DFT results

Ni3AuSn6 in R-3m, (11-20) surface, 6.4 Å film by GGA-PBEsol → electron work function 4.46 eV
Rh5Co8Ni3 in P3m1 by r²SCAN → electronic DOS in a window of about ±0.4 eV centered on the Fermi energy 0.932 states/eV per atom, spin polarization ratio near the Fermi energy -42.38 %, highest spin magnetic moment among all atomic sites 2.017 μ_B